## IrNa2TeO6 (R3)
r2SCAN meta-GGA results
remark: the magnetic order is undecided
max. atomic moment: 0.46 μB
μ_0M_s: 0.09 T
energy gain of the FM state over the most stable alternative spin configuration: 0.0 meV per magnetic atom